Simulation summary

1. AgScS2 (P-3m1): DFT-r2SCAN nearest neighbours (Sc–S) 2.59 Å, nearest neighbours (Ag–S) 2.78 Å
2. rhombohedral TiNb3O6 (R-3): r²SCAN+U nearest neighbours (Ti–O) 1.88 Å, nearest neighbours (Nb–O) 2.05 Å
3. hexagonal Y2O2(CN2) (P63/mmc): DFT-r2SCAN nearest neighbours (C–N) 1.23 Å, nearest neighbours (Y–O) 2.22 Å
4. tetragonal CsSn2Br5 (I4/mcm): r²SCAN+rVV10 nearest neighbours (Sn–Br) 2.75 Å, nearest neighbours (Cs–Br) 3.66 Å
5. orthorhombic SrCaMgAs2 (Cmc21): r²SCAN+rVV10 nearest neighbours (Mg–As) 2.61 Å, nearest neighbours (Ca–As) 2.93 Å, nearest neighbours (Sr–As) 3.14 Å
6. monoclinic CaN (C2/m): DFT-r2SCAN nearest neighbours (N–N) 1.24 Å, nearest neighbours (Ca–N) 2.37 Å
7. rhombohedral FeAlF6 (R-3): r²SCAN+U nearest neighbours (Al–F) 1.81 Å, nearest neighbours (Fe–F) 1.94 Å
8. monoclinic AlNbO4 (C2/m): DFT-r2SCAN nearest neighbours (Nb–O) 1.78 Å, nearest neighbours (Al–O) 1.84 Å